| formula | symmetry | method | remark | result |
|---|---|---|---|---|
| NaCr₂Cl₆ | C2/m, #12 | r2SCAN+U | - | average spin moment per Cr atom including induced moments 3.5 μ_B |
| Mo₂FePt | Pmmm, #47 | r²SCAN | - | average spin moment per Fe atom including induced moments 1.74 μ_B |
| BaCaCoO₄ | P2₁/m, #11 | r2SCAN+U | - | average spin moment per Co atom including induced moments 5 μ_B |
| KFePdO₄ | P2/m, #10 | r2SCAN+U | - | average spin moment per Fe atom including induced moments 5 μ_B |
| Pd₇Pt | Fm3̄m, #225 | r²SCAN | - | average spin moment per Pt atom including induced moments 0.41 μ_B |
| CsEuI₂Cl | P4/mbm, #127 | r2SCAN+U | - | average spin moment per Eu atom including induced moments 6.95 μ_B |
| NaTcF₆ | R3̄, #148 | r²SCAN | - | average spin moment per Tc atom including induced moments 2 μ_B |
| CrSn(PO₄)₂ | P2₁/m, #11 | r2SCAN+U | - | average spin moment per Cr atom including induced moments 4 μ_B |
| LiMgCoF₆ | P4₂nm, #102 | r2SCAN+U | - | average spin moment per Co atom including induced moments 4 μ_B |
| Ba₄Fe₂S₄I₅ | I4/m, #87 | r²SCAN | - | average spin moment per Fe atom including induced moments 4.06 μ_B |
| Gd₂HfO₅ | Cmcm, #63 | r²SCAN | - | average spin moment per Gd atom including induced moments 7 μ_B |
| Sr4GdBiO8 | P2/m | r²SCAN | - | average spin moment per Gd atom including induced moments 7 μ_B |
| CsMnAs | P4/nmm, #129 | r²SCAN | - | average spin moment per Mn atom including induced moments 4.66 μ_B |
| V4MnRu | P4/mmm | r²SCAN | - | average spin moment per Mn atom including induced moments 2.01 μ_B |
| TlV2Cl6 | C2/m | r²SCAN | - | average spin moment per V atom including induced moments 2.5 μ_B |
| Fe₂HfF₈ | I4̄2m, #121 | r2SCAN+U | - | average spin moment per Fe atom including induced moments 4 μ_B |
| Cs₄MnAs₂S₈ | P1̄, #2 | r2SCAN+rVV10 | - | average spin moment per Mn atom including induced moments 5 μ_B |
| Tl2NbBr6 | P21/c | r2SCAN+rVV10 | - | average spin moment per Nb atom including induced moments 1 μ_B |
| NiIr₅ | Cmmm, #65 | r²SCAN | - | average spin moment per Ni atom including induced moments 1.11 μ_B |
| PtRhSnO₆ | P4₂nm, #102 | r²SCAN | Some of its fitted couplings may be false, so none of these values can be relied on | average spin moment per Rh atom including induced moments 1 μ_B |
| RbCrV₂O₇ | P2/c, #13 | r2SCAN+U | - | average spin moment per Cr atom including induced moments 3 μ_B |
| CsMnS₂ | C2/m, #12 | r²SCAN | - | average spin moment per Mn atom including induced moments 3.61 μ_B |
| Ca₃FeCl₈ | C222, #21 | r2SCAN+U+rVV10 | - | average spin moment per Fe atom including induced moments 4 μ_B |
| RbCrOsO₆ | P312, #149 | r²SCAN | - | average spin moment per Cr atom including induced moments 2.81 μ_B |
| EuAuIn₂ | Cmcm, #63 | r2SCAN+U | - | average spin moment per Eu atom including induced moments 7.18 μ_B |
| KFe(CO₃)(PO₄) | P2₁, #4 | r2SCAN+U | - | average spin moment per Fe atom including induced moments 4 μ_B |
| FeGa₂S₄ (iron thiogallate) | I4̄2m, #121 | r²SCAN | - | average spin moment per Fe atom including induced moments 4 μ_B |
| LaMgIrO₆ | P312, #149 | r²SCAN | - | average spin moment per Ir atom including induced moments 1.98 μ_B |
| NbVCo | Imma | r²SCAN | - | average spin moment per Co atom including induced moments 0.75 μ_B |
| BaGd₂PdO₅ | P4/mbm, #127 | r²SCAN | - | average spin moment per Gd atom including induced moments 7 μ_B |
| huntite-type terbium ferroborate | - | r2SCAN+U | - | average spin moment per Fe atom including induced moments 5 μ_B |
| Ba3MgRe2O9 | P-3m1 | r²SCAN | - | average spin moment per Re atom including induced moments 1.5 μ_B |